triclinic Al5P2AsSb2 in No. 1; PBEsol (remark: doubtful: it relaxed to a cell whose proportions differ from the given one's by over 8%); electron band mass 0.32 m₀
monoclinic C6Cl4O2 in No. 14; vdW-DF-C09 (remark: doubtful); electron band mass 2.51 m₀